First-principles data

* Cs2AgBiF6 [Fm-3m]: DD-r2SCANH with spin-orbit coupling excess of the least direct gap over the band gap by DD-r2SCANH 0.55 eV